CuLa2LiO2Te2 (P-4m2)
functional: DFT (r2SCAN)
energy of formation: -2.30 eV/atom

SrZnO2 (R-3m)
functional: hybrid DFT (HSE06)
energy of formation: -2.06 eV/atom

CaMgPSbSr (Cmc2_1)
functional: r2SCAN+D3(BJ)-ATM+SOC
energy of formation: -1.20 eV/atom

Ga5Zr3 (Pmmm)
functional: BLYP
energy of formation: -0.42 eV/atom

HfSe6Sn2 (C2/m)
functional: optB88-vdW
energy of formation: -0.63 eV/atom

ZnCdGa4O8 (C2/m)
functional: MACE-MPA-0 (machine-learned potential)
energy of formation: -1.76 eV/atom

Br6RhSc (C2)
functional: rVV10
energy of formation: -1.36 eV/atom

TaB4 (P63/mmc)
functional: SevenNet-l3i5 (machine-learned potential)
energy of formation: -0.26 eV/atom

Sb2Si2TaV (P4mm)
functional: AM05
energy of formation: -0.40 eV/atom

Au2GeTe4Zn (I-4)
functional: SCAN+rVV10
energy of formation: -0.15 eV/atom

AgSnY (F-43m)
functional: OFR2
energy of formation: -0.61 eV/atom

Mo2Ta (Cmmm)
functional: DFT (PBEsol)
energy of formation: -0.15 eV/atom

Ag2LiNbSe4 (P-42m)
functional: PET-OMat-S (machine-learned potential)
energy of formation: -0.65 eV/atom

C4InScZr2 (Cmmm)
functional: DFT (PBEsol)
energy of formation: -0.07 eV/atom

Hf3Pd2Ti (P4mm)
functional: MACE-MPA-0 (machine-learned potential)
energy of formation: -0.50 eV/atom

Cl2F4HfRb2 (C2/m)
functional: SevenNet-0 (machine-learned potential)
energy of formation: -2.98 eV/atom

BTi2 (R3m)
functional: hybrid DFT (HSE06)
remark: doubtful: it includes the strain energy of another functional's geometry
energy of formation: -0.54 eV/atom

Al8AuPt3 (Pm-3m)
functional: RPA@r2SCAN
energy of formation: -0.80 eV/atom

Ag2S2SnTe (Imm2)
functional: PET-OMat-S (machine-learned potential)
energy of formation: -0.21 eV/atom

ScHf2N3 (Immm)
functional: RPA@r2SCAN
energy of formation: -1.92 eV/atom

F6KLiZr (P312)
functional: hybrid DFT (HSE06)
energy of formation: -3.57 eV/atom

Li2CaMgBr5Cl (P1)
functional: optB88-vdW
energy of formation: -2.03 eV/atom

AsLi2Rb (R-3m)
functional: WC
energy of formation: -0.63 eV/atom

Ga3NiRh2Zr3 (P-62m)
functional: DFT (PBEsol)
energy of formation: -0.81 eV/atom

ZrTa2Ge2Si4 (C222)
functional: DFT (r2SCAN)
energy of formation: -0.41 eV/atom

MgMoTi2 (P4/mmm)
functional: SevenNet-0 (machine-learned potential)
remark: doubtful: it relaxed to a cell whose proportions differ from the given one's by over 8%
energy of formation: -0.14 eV/atom

Au4PdSr (F-43m)
functional: MS0
energy of formation: -0.43 eV/atom

GePd3PtSi3 (P4mm)
functional: r2SCAN+SOC
remark: doubtful: it includes the strain energy of another functional's geometry
energy of formation: -0.19 eV/atom

CaSe3 (Cmcm)
functional: DFT (PBEsol)
energy of formation: -0.83 eV/atom

BaCuLaO4 (I4mm)
functional: RPA@r2SCAN
energy of formation: -2.36 eV/atom

AlAsGa2P2 (Imm2)
functional: DFT (r2SCAN)
energy of formation: -0.56 eV/atom

AlAs4In2Sc (R3m)
functional: hybrid DFT (HSE06)
energy of formation: -0.58 eV/atom